DFT results

WC-type ZrTe, selenium incorporated on the tellurium sublattice, 1 out of 18 by DFT-HSE06 -> density of states N(E) averaged over approximately E_F ± 0.4 eV 0.144 states/eV per atom
Y2ZrP3 [I4/mmm], neutral Zr interstitial, 30-atom cell by DFT-r2SCAN (remark: doubtful: the average over energy may be far from the value at the Fermi level itself, and can even change the other way) -> density of states N(E) averaged over approximately E_F ± 0.4 eV 0.297 states/eV per atom
VCuAu [Ama2] by DFT-r2SCAN -> density of states N(E) averaged over approximately E_F ± 0.4 eV 0.763 states/eV per atom
IrRh2Al3 [P4/mmm], neutral Ir vacancy, 24-atom cell by LDA (VWN) -> density of states N(E) averaged over approximately E_F ± 0.4 eV 0.310 states/eV per atom
MgSc₂In [P4/mmm], zinc incorporated on the indium sublattice, 1 out of 8 by DFT-PBEsol -> density of states N(E) averaged over approximately E_F ± 0.4 eV 0.885 states/eV per atom
Zr₂Pd₂Ag₂InAl [P4̄m2], neutral aluminum antisite on the indium site, 32-site supercell by DFT-HSE06 -> density of states N(E) averaged over approximately E_F ± 0.4 eV 0.331 states/eV per atom
skutterudite SrPt₄Ge₁₂ by DFT-r2SCAN -> density of states N(E) averaged over approximately E_F ± 0.4 eV 0.479 states/eV per atom
Ta₂Mo₂CN [P3̄m1], oxygen incorporated on the carbon sublattice, 1 out of 4 by DFT-PBEsol -> density of states N(E) averaged over approximately E_F ± 0.4 eV 0.597 states/eV per atom
La₂Pt₃InSi₄ [C222], germanium incorporated on the silicon sublattice (site 3 of 3), 1 out of 12 by DFT-r2SCAN -> density of states N(E) averaged over approximately E_F ± 0.4 eV 0.298 states/eV per atom
TiTaC [R3m], neutral titanium vacancy defect (site 1 of 2), 24-site supercell by r²SCAN+SOC -> density of states N(E) averaged over approximately E_F ± 0.4 eV 0.508 states/eV per atom
güggenite (MgCu₂O₃) by r²SCAN-L -> density of states N(E) averaged over approximately E_F ± 0.4 eV 0.355 states/eV per atom
BaHfAs2 [R-3m], neutral Hf-on-Ba antisite, 28-atom cell by DFT-r2SCAN -> density of states N(E) averaged over approximately E_F ± 0.4 eV 0.251 states/eV per atom